{"formula": "4-atom Ru cluster on CH3-covered Si(111) with full coverage of one CH3 on each top-layer Si atom", "case": "most favorable adsorption geometry found, cluster unreacted with the surface", "xc": "rev-vdW-DF2", "remark": "the same calculation in r2SCAN+rVV10 missed its lab check; may include a change of the surface itself; an atom lies within the surface; the lowest form lies wholly beneath the top layer; the flat form isn't level", "energy per metal atom referenced to the bulk phase of the metal [eV]": 0.94, "E_bind per atom, free-atom reference (positive = stable) [eV]": 6.22, "fragmentation energy into adsorbed clusters of 2 and 2 atoms [eV]": 2.58}